Computed values

When the (010) surface of Rb2CaZn2S4 (C2/m) (4.0 Å film) is calculated with HSE06 hybrid DFT, the computed electronic band gap is 3.50 eV.
When a sheet of AsSeCl (P63mc) (5 layers) is calculated with HISS, the computed electronic band gap is 0.00 eV.